{"formula": "BaTe2F10", "sg": "C2/c", "xc": "r2SCAN and r2SCAN+rVV10", "highest infrared-active longitudinal optical mode frequency [cm^-1]": 628}
{"formula": "NaFePO4 (sodium iron(II) phosphate)", "sg": "Pnma, orthorhombic", "xc": "r2SCAN+U and HSE06", "highest infrared-active longitudinal optical mode frequency [cm^-1]": 1150}
{"formula": "SrEr2O4", "sg": "Pnma", "xc": "r²SCAN", "highest infrared-active longitudinal optical mode frequency [cm^-1]": 629}
{"formula": "NiSr2N2", "sg": "I4/mmm, tetragonal", "xc": "r2SCAN and HSE06", "highest infrared-active longitudinal optical mode frequency [cm^-1]": 836}
{"formula": "Hf3TiO8", "sg": "I-42m", "xc": "r²SCAN", "highest infrared-active longitudinal optical mode frequency [cm^-1]": 792}
{"formula": "Sr3Si2P4", "sg": "C2/c", "xc": "r2SCAN and r2SCAN+rVV10", "highest infrared-active longitudinal optical mode frequency [cm^-1]": 507}
{"formula": "MgGeF4", "sg": "C2", "xc": "r2SCAN and r2SCAN+rVV10", "highest infrared-active longitudinal optical mode frequency [cm^-1]": 634}
{"formula": "NbSr2N3", "sg": "Cmc2_1, orthorhombic", "xc": "r²SCAN", "highest infrared-active longitudinal optical mode frequency [cm^-1]": 846}